compound, symmetry, theory, volume per atom [Å³ per atom]
Ir5Pt3, P4/mmm, HISS, 14.3
Sc2ZrZn, P4/mmm, HSE06, 21.5